Computed values

r²SCAN gives the 12 non-hydroxyl O atoms (those within 4 Å of the defect) at interstitial H (charge +1; as a hydroxyl; nearest metals In at 2.5 Å, In at 2.7 Å, In at 2.7 Å, Ga at 2.7 Å and Ga at 2.8 Å) in amorphous InGaZnO4 (remark: not checked against measurements; a learned potential made the glass; without the cell's charged background, about 0.2 eV higher per unit of positive charge) a mean initial-state ΔEB(O 1s) relative to the same atoms with no defect of 0.14 eV.